compound; space group; case; functional; remark; result
OsAl; Pm-3m, no. 221; interstitial Os; PBEsol; not checked against measurements; effective E_f of the defect in stoichiometric material at 300 °C 6.29 eV
single Zn atom on freestanding 1T-ZrS2 monolayer with one S vacancy in the top S layer; -; -; rev-vdW-DF2 on r2SCAN+rVV10 geometries; "not checked against measurements; assumes that the spin changes freely"; "out-of-plane diffusion barrier across the sheet from the top side, from the landing site 1.85 eV; penetration barrier from below, relative to the landing site 0.58 eV"
LiAl; Fd-3m, no. 227; vacancy on the Al sublattice; r2SCAN; "not checked against measurements; its lowest form is Li vacancy plus Li on Al's site"; "activation volume for migration -5.0 Å³; ν_0 (Vineyard) 350 THz; magnitude of the unstable-mode frequency at the saddle point 4.3 THz"
C + F system (two neutral atoms in free space); -; in the lowest electronic state located; scalar-relativistic r2SCAN; -; "highest occupied molecular orbital energy at a separation of 0.05 Å -6.83 eV; highest occupied molecular orbital energy at a separation of 0.07 Å -6.04 eV; highest occupied molecular orbital energy at a separation of 0.1 Å -5.60 eV; highest occupied molecular orbital energy at a separation of 0.125 Å -5.43 eV; highest occupied molecular orbital energy at a separation of 0.15 Å -5.46 eV; highest occupied molecular orbital energy at a separation of 0.2 Å -5.25 eV"
c-CH2CH2CH2CH2CHCH on TiN(100) with mixed N/Ti termination; -; -; detailed balance with unit sticking on r2SCAN+rVV10//rev-vdW-DF2; the same calculation in rev-vdW-DF2 missed its lab check on binding energies; "log10 of the thermal desorption rate constant k_des in s⁻¹ at 200 °C 8.5; log10 of the thermal desorption rate constant k_des in s⁻¹ at 300 °C 9.8; log10 of the thermal desorption rate constant k_des in s⁻¹ at 400 °C 10.7"
hydrogen interstitial defect in amorphous In-Ga-Zn oxide of metal composition In:Ga:Zn = 3:2:1; -; 174-atom supercell, sample 3; r2SCAN + transition-state theory; "a learned potential made the glass; not checked against measurements"; "D_H/D_D at 100 °C 2.8; D_H/D_D at 200 °C 2.1; D_H/D_D at 300 °C 1.8; D_H/D_D at 400 °C 1.6"
amorphous InGaZnO4 surface with OH at an areal density of 6.9 nm⁻²; -; "C atom (bonded to 3 H and Al; one of 2 alike) of intact adsorbed AlMe2(OiPr), areal coverage of 0.86 per square nanometer"; PBEsol ΔSCF on r2SCAN+rVV10 geometries; "not checked against measurements; one small patch, and a learned potential made the glass; the surface is metastable, as it has a lower form; a bond of the surface opens"; C 1s core-electron binding energy shift (ΔCEBE) relative to C attached to 3 H and Al in an isolated (CH3)2AlOCH(CH3)2 molecule -1.50 eV
hydrogen interstitial defect in amorphous In-Ga-Zn oxide of metal composition In:Ga:Zn = 2:2:1; -; 168-atom cell, configuration 5, Fermi energy at the conduction band edge, ½H2 reference; HISS; "a learned potential made the glass; the activation energy is too high, to judge by measurements"; E_f + E_m (lowest formation energy, long-range migration barrier), q = +1 0.53 eV